We ran PET-OMAD-S (machine-learned potential) on LaLiGe (lanthanum lithium germanide) (P6_3mc, no. 186) and found that its C44 is 34.49 GPa, its ν (Hill average) is 0.250, its longitudinal acoustic velocity (polycrystalline average) is 4.100 km/s, its aggregate shear-wave velocity VS is 2.366 km/s and its Debye characteristic temperature from elastic data is 277.4 K.